{"formula": "β-gallium sesquioxide", "case": "vacant gallium site next to hafnium replacing gallium, 4-fold O-coordinated Ga site (mean distance 1.84 Å) and 4-fold O-coordinated Ga site (mean distance 1.84 Å), total magnetic moment 2 μB for q = +2 and 1 μB for q = +1", "xc": "HISS", "remark": "one charge is never the lowest (negative U); the pair isn't bound at some charges; the carrier changes its orbital on the way; one vibration describes it poorly; the host also self-traps holes; such barriers missed their lab check, and real ones can be far lower", "activation barrier for capture of a hole at charge +1, Marcus model [eV]": 0.02}
{"formula": "water attack on the Si-H bond of the SiH2(GeH3)-H cluster (model for SiGe), aided by H3PO4, in aqueous solution", "case": "3 more waters included explicitly, 1 mol dm⁻³ etchant, proceeds directly with no adduct", "xc": "PBE0-D3(BJ)/SMD//B3LYP-D4", "remark": "this method missed its lab check; the change with temperature is unreliable", "log10 of the pseudo-first-order Eyring rate constant per bond in s⁻¹ at 80 °C and 1 mol/L etchant": -7.4, "log10 of the pseudo-first-order Eyring rate constant per bond in s⁻¹ at 160 °C and 1 mol/L etchant": -5.4}
{"formula": "bilayer of MoSiGeN4 (N-Ge-N-Mo-N-Si-N from the bottom) on MoSi2N4 in AbBcBbA AbBcBbA stacking", "case": "sites labeled bottom to top, uppercase for anions and lowercase for cations, strained to the same lattice parameter", "xc": "HSE06-D3(BJ) on r2SCAN+rVV10 geometries", "remark": "not checked against measurements; sensitive to the layer spacing, which this method didn't relax", "energy referenced to the AbBcBbA BcCaCcB stacking configuration [meV per unit cell]": 94.41}
{"formula": "low-cristobalite SiO2(101) (single-silanol coverage: 4.9 nm⁻²)", "case": "band of the bend of OH bonded to Zr (mixed with the motion of the slab's own bonds; torsion of OH bonded to Si; one mode per cell) at the reacting site before the step Zr-O-H* + HfCl4 → Zr-O-HfCl3* + HCl (earlier: ZrCl4 binds at O-H and loses Cl as HCl, then H2O replaces the grafted group's Cl with OH, releasing HCl (three times)), computational cell 1.6 nm² in area", "xc": "DFT (PBEsol)", "remark": "not checked against measurements; less sure, as it couples to atoms that were held", "IR band intensity per simulation cell (electric field along the surface normal) [km/mol]": 1.2}
{"formula": "unmodified HfO2(001) in the monoclinic phase", "case": "ordered monolayer of the phosphonic acid C6H6F9O3P (R-PO(OH)2 → RPO3H* + H*, R = 1H,1H,2H,2H-perfluorohexyl, H* on a surface anion), coverage 1.9 molecules nm⁻², 1 per surface cell", "xc": "rev-vdW-DF2", "remark": "protons moved, so the layer isn't quite the equation's product; includes a rearrangement of the surface", "number of gauche defects in the chains [per cell]": 0, "mean number of adsorbate–substrate bonds [per molecule]": 5, "average length of the bonds between the molecule's oxygen and surface hafnium [Å]": 2.27}
{"formula": "tetragonal titanium trialuminide", "sg": "I4/mmm, no. 139", "case": "cadmium replacing titanium, Δμi ≤ 0 and vacancy E_f ≥ 0 as the only bounds on the rich limits, no limits from other compounds", "xc": "r2SCAN meta-GGA", "remark": "not checked against measurements", "solution energy of Cd under Ti-rich conditions, relative to bulk Cd [eV]": 2.94, "solution energy of Cd under Al-rich conditions, relative to bulk Cd [eV]": 1.20}
{"formula": "amorphous indium zinc oxide with an atomic In:Zn ratio of 2:1", "case": "O atom (bonded to 2 In and 2 Zn; to 1 In and 3 Zn without the defect; 2.98 Å from the defect) at interstitial H (charge -1; as H on metal; nearest metals Zn at 1.6 Å, Zn at 1.7 Å, In at 2.9 Å, In at 3.3 Å and Zn at 3.6 Å)", "xc": "r2SCAN meta-GGA", "remark": "not checked against measurements; a learned potential made the glass; usually not the lowest form at this charge; includes a lasting rearrangement of the glass; without the cell's charged background, about 0.2 eV higher per unit of positive charge; with the core hole its sign may differ", "ΔEB(O 1s, initial state) with respect to the pristine-film O average [eV]": 0.05, "initial-state O 1s core-level binding energy shift relative to the same atom in the defect-free structure [eV]": 0.11}
{"formula": "transition state for O penetration into the Ru(10-10) surface", "case": "Γ_O = 4.3 nm⁻² (3 atoms per cell), only the most weakly bound adatom displaced, between the most stable site 0–2.15 Å deep and the most stable site 2.15–4.3 Å deep", "xc": "rev-vdW-DF2", "height h of O above the top atoms of the bare surface [Å]": -3.39, "minimum O–Ru interatomic distance [Å]": 1.88, "distance from O to its nearest O neighbor in the adlayer [Å]": 4.98, "O Bader charge [e]": -0.93}
{"formula": "amorphous In-Ga-Zn oxide (In:Ga:Zn = 3:2:1)", "case": "O atom (bonded to 3 In and 1 Zn; 2.78 Å from the defect) at an O vacancy with one H 3.5 Å away (charge -1; as H on metal; the missing O was bonded to 1 Ga and 3 Zn; the metals nearest to the vacant site are Zn at 1.5 Å, Ga at 1.7 Å, Zn at 2.0 Å, In at 3.3 Å and Ga at 3.5 Å)", "xc": "r2SCAN meta-GGA", "remark": "not checked against measurements; a learned potential made the glass; metals trap two of the electrons, and in HSE06 such forms are almost never as stable as charge +1; without the cell's charged background, about 0.2 eV higher per unit of positive charge; with the core hole its sign may differ", "ΔEB(O 1s, initial state) with respect to the pristine-film O average [eV]": -0.07, "initial-state O 1s core-level binding energy shift relative to the same atom in the defect-free structure [eV]": 0.12}
{"formula": "Zn-doped 3C-SiC (F-43m, 7.6×10²⁰ cm⁻³, 1.56% of C sites substituted)", "case": "periodic dopants in charge state q = 0, undoped lattice parameters from r2SCAN, w/o SOC", "xc": "LAK on r2SCAN geometries", "remark": "not checked against measurements", "v/v0 of the valence band, unfolded, at the energy one hole per dopant would reach": 0.87, "retained unfolding weight (valence band, at the level for 1 hole per dopant) [%]": 83, "Zn contribution to the valence band at the one-hole-per-dopant level [%]": 0.5, "share of the band on the replaced atom before doping, valence band, at the level that one hole per dopant would reach [%]": 1.1}
{"formula": "clean TiO2-terminated tetragonal SrTiO3(001) surface after substitution of 2.5 O nm⁻² by 2 Cl each", "case": "reaction O(surface) + 2 HCl(g) → 2 Cl(surface) + H2O(g), periodic surface cell, 1.21 nm² in area", "xc": "r2SCAN+rVV10", "remark": "not checked against measurements", "mean energy change of the reaction on going from zero to this coverage [eV]": -1.91, "mean ΔE_rxn from 0.8 nm⁻² up to this coverage [eV]": -1.81}
{"formula": "reaction Cu(dmap)2* → Cu(dmap)* + dmap* on Al-terminated θ-CuAl2(001) precovered with 16.4 H per nm²", "case": "1.83 nm² cell, dmap: 1-dimethylamino-2-propoxide", "xc": "rev-vdW-DF2", "remark": "this method missed its lab check on clean surfaces' barriers; the surface itself rearranges; the layer rearranges into a higher form than its reference, and a lower one may exist; may include a further rebuilding of the surface; the clean surface's value is doubtful; it binds differently on the clean surface", "ΔΔE_TS (covered − clean, each vs. gas phase) [eV]": 1.12}
{"formula": "free pair of neutral tantalum and lead atoms", "case": "lowest electronic state found, head-on collision, vs. center-of-mass energy", "xc": "scalar-relativistic MP2", "remark": "not checked against measurements; lacks spin-orbit coupling, which matters here; less sure, as one determinant describes the pair poorly", "distance of closest approach at 30 eV [Å]": 1.573}
{"formula": "Mo2C", "sg": "Pbcn", "case": "S migration by the interstitial mechanism, at rest S takes a site of C and pushes that atom out, at the highest saddle for diffusion within the (010) plane, S next to 6 Mo and 2 C, host C displaced off the lattice sites", "xc": "r2SCAN meta-GGA", "S vibrational energy ħω (lowest of three modes, frozen host lattice) [meV]": 38, "second-lowest of the three local vibrational mode energies of S (host atoms fixed) [meV]": 49, "highest S vibrational frequency ħω in the rigid-lattice approximation [meV]": 56}
{"formula": "tetragonal TiTaN2", "sg": "I41/amd, no. 141", "case": "V_Ti–O complex, O adjacent to 1 Ti, 2 Ta, 3 N", "xc": "r2SCAN meta-GGA", "remark": "not checked against measurements; the real crystal is probably full of vacancies, unlike this ideal one", "vacancy trapping energy of interstitial oxygen neglecting zero-point energy (positive when trapping is favorable) [eV]": 0.78, "Eb of interstitial O to the vacancy (with ZPE, Eb > 0 for attraction) [eV]": 0.78}
{"formula": "reaction MoHCp2* → MoH(Cp)* + (Cp)* on Mo/N-terminated β-Mo2N(001)", "xc": "harmonic transition-state theory on RPBE//rev-vdW-DF2", "remark": "an adsorbate's ring lies on the surface, and has nearly left its metal; no saddle, as the path falls straight to the products", "200 °C forward rate constant, log10(k/s⁻¹)": 13.0, "300 °C forward rate constant, log10(k/s⁻¹)": 13.0, "400 °C forward rate constant, log10(k/s⁻¹)": 13.0}
{"formula": "m-HfO2(001) on a-SiO2", "case": "Si atom (bonded to 3 O at 1.61 to 1.65 Å and 1 Si at 2.37 Å; 1.4 Å from the defect's centre; 4.2 Å into the amorphous SiO2 from the interface) at an O vacancy (charge 0; 4.6 Å into the amorphous SiO2 from the interface) in a stack", "xc": "HSE06 ΔSCF", "remark": "atoms' shifts narrowly missed their lab check; one small model of the interface; the frozen core made Si's shifts 12% too large in test molecules", "Si 2p BE shift vs. the same atom without the defect [eV]": -0.70}
{"formula": "amorphous indium zinc oxide with an atomic In:Zn ratio of 1:3", "case": "O atom (bonded to 1 In and 3 Zn; to 1 In and 2 Zn without the defect; 2.74 Å from the defect) at an O vacancy (charge 0; the missing O was bonded to 4 Zn; nearest metals Zn at 1.6 Å, Zn at 1.8 Å, Zn at 1.9 Å, Zn at 2.1 Å and Zn at 3.5 Å)", "xc": "r2SCAN meta-GGA", "remark": "not checked against measurements; a learned potential made the glass; with the core hole its sign may differ", "ΔEB(O 1s, initial state) with respect to the pristine-film O average [eV]": -0.11, "initial-state O 1s core-level binding energy shift relative to the same atom in the defect-free structure [eV]": 0.14}
{"formula": "amorphous indium zinc oxide with an atomic In:Zn ratio of 1:2", "case": "In atom (bonded to 4 O; 3.68 Å from the defect) at an O vacancy holding one H (charge +1; as H on metal; the missing O was bonded to 1 In and 3 Zn; nearest metals Zn at 1.7 Å, In at 1.9 Å, Zn at 2.2 Å, Zn at 2.7 Å and In at 3.3 Å)", "xc": "r2SCAN meta-GGA", "remark": "not checked against measurements; a learned potential made the glass; without the cell's charged background, about 0.2 eV higher per unit of positive charge; with the core hole its sign may differ", "ΔEB(In 1s, initial state) with respect to the pristine-film In average [eV]": 0.23, "initial-state In 1s core-level binding energy shift relative to the same atom in the defect-free structure [eV]": 0.08}
{"formula": "O diffusion along the Σ7 (111) twist grain boundary in fcc Cu", "xc": "r2SCAN meta-GGA", "remark": "this method missed its lab check", "oxygen interstitial migration energy in the [3-2-1] direction [eV]": 0.90, "oxygen interstitial migration energy in the [14-5] direction [eV]": 0.90}
{"formula": "4H-carborundum", "case": "sodium replacing carbon, 4H, Na on the C(h) site, off-center (interstitial–vacancy-like), q = +2, 1 unpaired electron, 1×10²⁰ cm⁻³, no free-carrier scattering", "xc": "r2SCAN + T-matrix and Boltzmann transport", "remark": "this method missed its lab check on dopants that give free carriers; the defect's scattering is probably a little low; leaves out scattering by the defect's spin or reorientation; may not be converged in the phonon mesh", "phonon thermal conductivity normal to the c-axis at room temperature [W/m-K]": 150, "phonon thermal conductivity parallel to the c-axis at room temperature [W/m-K]": 140}
{"formula": "gaseous In(SiH3)2", "case": "name: bis(silyl)indium", "xc": "binary-encounter-Bethe (BEB) theory on G0W0 levels//ωB97X-D3(BJ)", "remark": "not checked against measurements", "electron energy at which the ionization cross section peaks [eV]": 58}
{"formula": "amorphous indium zinc oxide with an atomic In:Zn ratio of 5:1", "case": "O atom (bonded to 3 In and 1 Zn; 3.34 Å from the defect) at interstitial H (charge +1; as a hydroxyl; nearest metals In at 2.6 Å, In at 2.8 Å, In at 2.9 Å, In at 2.9 Å and In at 3.1 Å)", "xc": "r2SCAN meta-GGA", "remark": "such values missed their lab check; a learned potential made the glass; the sign means little, as η is near 1", "¹⁷O C_Q [MHz]": 1.07, "quadrupole asymmetry parameter η": 0.96}
{"formula": "amorphous gallium zinc oxide with an atomic Ga:Zn ratio of 1:5", "case": "O atom (bonded to 4 Zn at 1.85 to 2.06 Å), quenched structure 3, no defects", "xc": "LAK on r2SCAN geometries", "remark": "such values missed their lab check; a learned potential made the glass", "¹⁷O C_Q [MHz]": 1.91}